First-principles data

Calculations on aqueous-phase F⁻-induced Si–O cleavage of the borosilicate glass model SiF₃–OB(OH)₂ (3 extra explicit H2O, [etchant] = 1 M, associative pathway) with DLPNO-CCSD(T)/CBS//B3LYP-D4 plus ωB97M-V/SMD solvation (remark: this method missed its lab check) yield a free energy of activation ΔG_act (25 °C, max. rise from reactants or any prior minimum) of 51.2 kJ mol⁻¹ and a lg(k/s⁻¹) per bond from Eyring theory at 25 °C and c(etchant) = 1 mol/L of 3.8.